First-principles data

## Σ93 (825)[11-2] symmetric tilt grain boundary in fcc Cu
PBEsol + Landauer transport results
remark: the same calculation in r2SCAN missed its lab check
areal resistance: 0.126 fΩ m²
⟨R⟩, average electron reflection probability: 12.6 %
ballistic Landauer conductance per unit area: 1.007 ×10¹⁵ S/m²

## I adatom layer on RhAl(110) terminated by both Al and Rh atoms, in-plane cell area 1.01 nm²
RPBE//rev-vdW-DF2 results
remark: not checked against measurements
integral formation energy per adsorbate at 6.9 nm⁻², referred to gaseous I2: -0.92 eV
integral formation energy per adsorbate at 7.9 nm⁻², referred to gaseous I2: -0.68 eV

## an isolated pair of neutral Ta and Pt atoms, lowest electronic state found, head-on collision, by centre-of-mass energy
scalar-relativistic ωB97M-V results
remark: not checked against measurements; lacks spin-orbit coupling, which matters here
distance of closest approach at 1 eV: 1.798 Å
distance of closest approach at 3 eV: 1.741 Å
distance of closest approach at 10 eV: 1.619 Å
distance of closest approach at 30 eV: 1.446 Å
distance of closest approach at 100 eV: 1.214 Å

## orthorhombic Ge₄La₃Pd₄ (space group Immm), r²SCAN geometry, a < b < c setting
LAK + Boltzmann transport with a constant mean free path results
remark: the same calculation in r2SCAN missed its lab check; so anisotropic that a polycrystal's value can lie far from the mean
ordinary low-field Hall coefficient R_H for B ∥ a at 295 K (negative for electrons): 3.70 ×10⁻¹⁰ m³/C
weak-field ordinary Hall coefficient at 295 K with the magnetic field along the b axis: 3.28 ×10⁻¹⁰ m³/C
ordinary weak-field Hall coefficient at 295 K with the field along the c axis (negative for electron-like carriers): -0.600 ×10⁻¹⁰ m³/C
orientation-averaged normal Hall coefficient at 295 K (low field, negative for n-type conduction): 2.13 ×10⁻¹⁰ m³/C